First-principles data

compound	symmetry	system	experiment	functional	result
CdI2-type Zn(OH)2	-	-	density = 4 g/cm³ (CdI2 type (C6), high-pressure form, powder, synthesised above 120 kbar at 400 C)	r2SCAN+rVV10	ρ 4.18 g/cm3; decomposition energy (negative if stable) 17 meV atom⁻¹; cohesion energy 3.70 eV/atom
GaSb, doped with 10^20.25 cm⁻³ Zn, grown at 700 °C with anion share 0.58 and 10^−1 bar of hydrogen, annealed at 450 °C	-	-	-	VASP (PBEsol with hybrid band edges)	log10 of the hole concentration in cm⁻³ 20.25; log10 of the solubility limit in cm⁻³ 20.36; thermodynamic supersaturation -0.0682 eV
LiMgPO4	Cmcm	(010) surface	-	DFT (r2SCAN)	E_surf 0.90 J m-2
In1 Lu2 Ni2	No. 65	-	-	r2SCAN+rVV10	heat of formation -0.56 eV/atom